* perovskite SrHfO3 with 2 La for Sr and 1 Sr vacancy in 8 formula units, lowest arrangement found, stress-free, space group Pm: DD-PBE0 on r²SCAN+rVV10 geometries (remark: not checked against measurements) calculated band gap 6.39 eV
* Al(CH3)I2/Cu(111): detailed balance with unit sticking on rev-vdW-DF2 (remark: this method missed its lab check on binding energies) log10 of the desorption rate constant in s⁻¹ (200 °C) -6.0, log10 of the desorption rate constant in s⁻¹ (300 °C) -2.1, log10 of the desorption rate constant in s⁻¹ (400 °C) 0.7
* aqueous cleavage of the Si-O bond of SiF2-O in the ring SiF2O(SiH2O)3 (a cluster model of SiO2) by HF2⁻, plus 3 explicit H2O, etchant conc. 1 M, proceeding associatively: PBE0-D3(BJ)/SMD//B3LYP-D4 (remark: this method missed its lab check) Gibbs energy of the fourth transition state relative to the separated reactants (Si-O breaks, 25 °C) 14.5 kJ/mol, Gibbs energy of the product complex relative to the separated reactants (25 °C) -7.6 kJ/mol
* gas-phase ion-pair formation e⁻ + ZrCp(NH2) → ZrCp⁺ + NH2⁻ + e⁻: B2GP-PLYP-D3(BJ)//ωB97X-D3(BJ) (remark: not checked against measurements) thermochemical threshold energy at 0 K 9.21 eV
* interstitial molecular O2 in amorphous gallium zinc oxide (Ga:Zn = 1:5), for EF at the CB minimum and a reservoir of O2 gas, at the edge of a void where it settles at charge 0 as triplet O2 with a 2.40 Å O–Zn bond, the remaining O having zero metal coordination: HSE06 (relaxed in HSE06) (remark: a learned potential made the glass; not checked against measurements, and a related check on crystals missed; without dispersion; one site in one model) formation energy (charge 0) 0.89 eV, formation energy (charge -1) -0.26 eV, formation energy (charge -2) -1.01 eV
* dissociation of adsorbed CHOH into adsorbed COH and H on Mo/N-terminated β-Mo2N(001): harmonic transition-state theory on rev-vdW-DF2 (remark: this method missed its lab check on barriers; the program warned about an electronic state; only an estimate, as no saddle converged) log10 of the forward rate constant in s⁻¹ (200 °C) 11.0, log10 of the forward rate constant in s⁻¹ (300 °C) 11.4, log10 of the forward rate constant in s⁻¹ (400 °C) 11.6
* monoclinic Ga2O3, beryllium replacing gallium, orientational average, q = -1 defects at 1x10^20 cm^-3 on fourfold (tetrahedral) Ga sites, ignoring scattering from mobile carriers: r²SCAN + T-matrix and Boltzmann transport (remark: this method missed its lab check on dopants that give free carriers; the change in the bonds probably reaches beyond the atoms calculated) lattice thermal conductivity at 300 K (with only the defect's mass change) 17.9 W/(m K)
* alpha-Al2O3 in R-3c, Cl on O's site next to a vacancy of O, charge 0, spin 1/2, about C1 symmetry, nucleus: Al with 2 O at 1.85 to 1.93 Å and 1 Cl at 2.27 Å, with the most spin: HSE06 quadrupole coupling eQVzz/h of ²⁷Al 14.8 MHz, field-gradient asymmetry η 0.41, net spin on the atom (in its Voronoi cell) 0.278 electrons, net s spin on the atom (in its PAW sphere) 0.004 electrons, net p spin on the atom (in its PAW sphere) 0.107 electrons, net d spin on the atom (in its PAW sphere) 0.028 electrons
* aqueous half-reaction [MoOF4(H2O)] + e⁻ ⇌ [MoOF4(H2O)]⁻: r²SCAN-D4/SMD//B3LYP-D4 with no outer waters and a literature proton hydration energy (remark: the same calculation in ωB97M-V/SMD missed its lab check; the method's mean absolute error on like measurements is 0.26 V) standard reduction potential vs SHE 0.52 V
* GaN(0001), with OH on three in four of the top Ga atoms and H2O on the rest, after adsorbing 1.0 HF per nm², reaction HF(g) → HF(surface, split or whole), 1.05 nm² cell: HSE06//r²SCAN+rVV10 (remark: not checked against measurements; the polar slab has an unscreened field; the starting surface has a lower form) mean reaction energy (from zero up to this coverage) -1.13 eV
* layered hexagonal AlN doped with 8.33 cat% Gd, held flat, in-plane lattice fixed to that of wurtzite (0001) at +1% biaxial strain, one Al44Gd4N48 special quasirandom structure: r²SCAN+rVV10 volume per cation site 19.95 Å³, c/a ratio 1.405, mean in-plane stress (positive if tensile) -23.2 GPa
* OH-terminated amorphous SiO2 (4.1 OH nm⁻²), benzotriazole adsorbed, cell footprint 1.45 nm², gas pressure set to 10 Pa: transition-state theory on rev-vdW-DF2//r²SCAN+rVV10 (remark: not checked against measurements; one patch of a glass that a learned potential made; the slab has a lower form) log10 of the equilibrium fractional coverage by the intact molecule, ignoring reactions (250 °C) -2.0
* bixbyite In2O3 in Ia-3, nitrogen–nitrogen complex (N_O–N_O), charge +1, spin 1/2, about C2 symmetry, nucleus: In with 5 O at 2.11 to 2.24 Å and 1 N at 2.30 Å, 2.3 Å from the atom with the most spin, mean of 2 alike: DD-PBE0 on HSE06 geometries (remark: rough, as it's sensitive to the k-mesh; the isotropic part lacks core polarization) isotropic ¹¹⁵In hyperfine coupling a -39.6 MHz, axial ¹¹⁵In hyperfine coupling b (A∥ = a + 2b) 4.69 MHz
* O interstitial near the amorphous HfO2/amorphous InGaZnO4 interface, 1.8 Å into the amorphous HfO2 from interface 1, bonded to 3 Hf at charge +2, bonded to 1 Ga + 2 Hf + 1 In at charge -2: HSE06 (remark: one site in one model; the defect moves or rebonds away from this site; its depth differs with its charge; this method missed its lab check) transition level above valence band of amorphous InGaZnO4 (0/-2) 2.01 eV, transition level below conduction band of amorphous InGaZnO4 (0/-2) 0.61 eV, transition level above valence band of amorphous HfO2 (0/-2) 1.70 eV, transition level below conduction band of amorphous HfO2 (0/-2) 3.85 eV
* SiO2/4H-SiC(1-100) interface, interstitial H (charge +1; 0.5 Å into the amorphous SiO2 from the interface; nearest its centre are H at 0.0 Å, O at 1.0 Å and O at 1.5 Å) in a stack: PBEsol on HSE06 geometries (remark: atoms' shifts narrowly missed their lab check; one small model of the interface) initial-state O 1s binding-energy shift caused by the defect (one atom 2.8 Å from the defect's centre) 0.82 eV, initial-state O 1s binding-energy shift caused by the defect (one atom 2.9 Å from the defect's centre) 0.69 eV, initial-state Si 2p binding-energy shift caused by the defect (one atom 3.0 Å from the defect's centre) 0.68 eV, initial-state O 1s binding-energy shift caused by the defect (one atom 3.0 Å from the defect's centre) 0.52 eV, initial-state C 1s binding-energy shift caused by the defect (one atom 3.0 Å from the defect's centre) 0.57 eV, initial-state Si 2p binding-energy shift caused by the defect (one atom 3.1 Å from the defect's centre) 0.62 eV
* GeH(NH2)3 → GeH(NH2)2 + NH2 (gas phase): B2GP-PLYP-D3(BJ)//ωB97X-D3(BJ) (remark: not checked against measurements) bond dissociation energy at 0 K 3.71 eV